PET-OMat-S (machine-learned potential) gives the (10-10) surface of Hf6PtTe2 (space group P-62m) (19.8 Å film) a surface energy σ of 1.0 J/m^2.